Calculated properties

CuGeSb2Te5 [P3m1] by DFT (r2SCAN) -> DOS near E_F (about ±0.2 eV) 0.438 states/eV per atom
CoRuAl2 [P4/mmm] by optB86b-vdW -> DOS near E_F (about ±0.2 eV) 0.575 states/eV per atom, ⟨v_F⟩ 3.821 10⁵ m/s